With r2SCAN, we obtain for Y4In2O (yttrium indium oxide) in I4/mmm a first-step mass gain due to Al uptake of 1.6 %.